First-principles data

Q: What does PBE give for Cs₂PdHgI₆ (I4/mmm) (remark: doubtful)?
A: The hole effective mass m_h* harmonically averaged over directions is 1.309 m0.

Q: What does rVV10 give for a Sb-on-Pt substitution (Sb_{Pt}) in SnPtS₄ (P3̄m1) (1 out of 4)?
A: The lattice parameter along the a axis is 3.702 Å, the length of lattice vector c is 11.05 Å, the avg. dopant–NN distance (6 neighbors) is 2.645 Å and the change in average atomic volume is 2.511 %.

Q: What does PBEsol give for a (0001)-oriented Fe₃Sn surface (P6₃/mmc) (6.4-Å-thick slab) (remark: doubtful)?
A: The near-Fermi-level density of states (DOS, window half-width ≈ 0.2 eV) is 0.628 states/eV per atom and the near-E_F spin polarization is -18.32 %.

Q: What does PBEsol give for the neutral B interstitial (Bᵢ) in hexagonal NiTe (biaxially strained by +0.5% in the (0001) plane, cell of 32 atoms)?
A: The near-Fermi-level density of states (DOS, window half-width ≈ 0.4 eV) is 0.598 states/eV per atom.